DFT results

compound, space group, system, theory, volume [Å³/atom]
CdZnTe2, Pmm2, +2% biaxial strain in the (001) plane, hybrid DFT (HSE06), 32.6
GaBr2I, P63/mmc, -, DFT-PBEsol, 38.7